DFT results

Calculations on an ordered monolayer of the phosphonic acid C12H11O3P (R-PO(OH)2 → RPO3H* + H*, R = biphenyl-4-yl, H* on a surface anion) on clean (101) facet of anatase-phase TiO2 (packing density 3.45 molecules/nm², 2 per supercell) with rev-vdW-DF2 (remark: this kind of calculation missed its lab check; such changes were mostly too negative) yield a surface-dipole contribution to the work function change on coating (vacuum-level step, no band bending) of -1.62 eV.
Calculations on an ordered monolayer of the alkyne C6H10 (R-C≡CH → RCC* + ½ H2, R = butyl) on bare Mo(110) surface (packing density 3.58 molecules/nm², 1 per supercell) with BEEF-vdW on rev-vdW-DF2 geometries (remark: this kind of calculation missed its lab check; such changes were mostly too negative) yield a work function shift relative to the uncoated surface of -0.73 eV.
Calculations on an ordered monolayer of the phosphonic acid C6H6F9O3P (R-PO(OH)2 → RPO3H* + ½ H2, R = 1H,1H,2H,2H-perfluorohexyl) on bare Cu(111) surface (packing density 3.04 molecules/nm², 1 per supercell) with BEEF-vdW on rev-vdW-DF2 geometries (remark: this kind of calculation missed its lab check; such changes were mostly too negative) yield a work function shift relative to the uncoated surface of 0.54 eV.
With optB88-vdW on rev-vdW-DF2 geometries, we obtain for an ordered monolayer of the thiol C7H8S (R-SH → RS* + H*, R = benzyl, H* on a surface anion) on clean monoclinic HfO2(-111) (packing density 2.29 molecules/nm², 1 per supercell) (remark: this kind of calculation missed its lab check; such changes were mostly too negative) a surface-dipole contribution to the work function change on coating (vacuum-level step, no band bending) of -0.58 eV.
Calculations on an ordered monolayer of the thiol C7H8S (R-SH → RS* + ½ H2, R = benzyl) on bare Au(111) (3.43 molecules per nm², 1 per cell) with BEEF-vdW on rev-vdW-DF2 geometries (remark: this kind of calculation missed its lab check; without the metal adatoms that real thiolates bind; such changes were mostly too negative; without the herringbone reconstruction) yield a work function shift relative to the uncoated surface of -1.08 eV.
With rev-vdW-DF2, we obtain for an ordered monolayer of the phosphonic acid C10H6F17O3P (R-PO(OH)2 → RPO3* + H2, R = 1H,1H,2H,2H-perfluorodecyl) on bare W(110) surface (packing density 2.83 molecules/nm², 1 per supercell) (remark: this kind of calculation missed its lab check; such changes were mostly too negative) a work function shift relative to the uncoated surface of -0.74 eV.
With optB88-vdW on rev-vdW-DF2 geometries, we obtain for an ordered monolayer of the phosphonic acid C4H11O3P (R-PO(OH)2 → RPO3* + H2, R = butyl) on bare Ru(0001) surface (packing density 4.54 molecules/nm², 2 per supercell) (remark: this kind of calculation missed its lab check; such changes were mostly too negative; noisy by about 0.05 eV) a work function shift relative to the uncoated surface of -1.16 eV.
Calculations on an ordered monolayer of the thiol C12H26S (R-SH → RS* + H*, R = dodecyl, H* on a surface anion) on bare α-Al2O3(0001) (2.56 molecules per nm², 1 per cell) with r2SCAN+rVV10 on rev-vdW-DF2 geometries (remark: this kind of calculation missed its lab check; such changes were mostly too negative) yield a surface-dipole contribution to the work function change on coating (vacuum-level step, no band bending) of 1.11 eV.
Calculations on an ordered monolayer of the phosphonic acid C6H7O3P (R-PO(OH)2 → RPO3* + H2, R = phenyl) on bare Co(0001) surface (packing density 3.17 molecules/nm², 1 per supercell) with optB88-vdW on rev-vdW-DF2 geometries (remark: this kind of calculation missed its lab check; such changes were mostly too negative; noisy by about 0.05 eV) yield a work function shift relative to the uncoated surface of -1.60 eV.
With BEEF-vdW on rev-vdW-DF2 geometries, we obtain for an ordered monolayer of the phosphonic acid C6H7O3P (R-PO(OH)2 → RPO3* + H2, R = phenyl) on bare TiN(100) (4.48 molecules per nm², 2 per cell) (remark: this kind of calculation missed its lab check; such changes were mostly too negative) a work function shift relative to the uncoated surface of 0.62 eV.
With optB88-vdW on rev-vdW-DF2 geometries, we obtain for an ordered monolayer of the phosphonic acid C8H19O3P (R-PO(OH)2 → RPO3H* + ½ H2, R = octyl) on bare Ir(111) surface (packing density 3.93 molecules/nm², 1 per supercell) (remark: this kind of calculation missed its lab check; such changes were mostly too negative; noisy by about 0.05 eV) a work function shift relative to the uncoated surface of -2.03 eV.
With optB88-vdW on rev-vdW-DF2 geometries, we obtain for an ordered monolayer of the amine C18H39N (R-NH2 → RNH2*, R = octadecyl) on clean monoclinic WO3(001) (packing density 1.84 molecules/nm², 1 per supercell) (remark: this kind of calculation missed its lab check; such changes were mostly too negative) a surface-dipole contribution to the work function change on coating (vacuum-level step, no band bending) of -1.28 eV.
With r2SCAN+rVV10 on rev-vdW-DF2 geometries, we obtain for an ordered monolayer of the amine C10H6F17N (R-NH2 → RNH2*, R = 1H,1H,2H,2H-perfluorodecyl) on bare Cu2O(111) (1.61 molecules per nm², 1 per cell) (remark: this kind of calculation missed its lab check; such changes were mostly too negative; a non-stoichiometric surface may be more stable; includes a rearrangement of the surface; the reference surface relaxed to a lower form) a surface-dipole contribution to the work function change on coating (vacuum-level step, no band bending) of -0.98 eV.
Calculations on an ordered monolayer of the thiol C8H18S (R-SH → RS* + H*, R = octyl, H* on a surface anion) on bare (10-10) surface of AlN (packing density 3.24 molecules/nm², 1 per supercell) with r2SCAN+rVV10 on rev-vdW-DF2 geometries (remark: this kind of calculation missed its lab check; such changes were mostly too negative) yield a surface-dipole contribution to the work function change on coating (vacuum-level step, no band bending) of -0.87 eV.
With r2SCAN+rVV10 on rev-vdW-DF2 geometries, we obtain for an ordered monolayer of the thiol C6H5F9S (R-SH → RS* + ½ H2, R = 1H,1H,2H,2H-perfluorohexyl) on bare Ag(111) (2.78 molecules per nm², 1 per cell) (remark: this kind of calculation missed its lab check; without the metal adatoms that real thiolates bind; such changes were mostly too negative) a work function shift relative to the uncoated surface of 0.41 eV.
Calculations on an ordered monolayer of the alkene C12H7F17 (Ge-H* + R-CH=CH2 → Ge-CH2CH2R*, R = 1H,1H,2H,2H-perfluorodecyl) on 2×1 reconstruction of Ge(100) with one H at each end of every dimer (packing density 3.13 molecules/nm², 2 per supercell) with rev-vdW-DF2 (remark: this kind of calculation missed its lab check; such changes were mostly too negative) yield a surface-dipole contribution to the work function change on coating (vacuum-level step, no band bending) of 0.50 eV.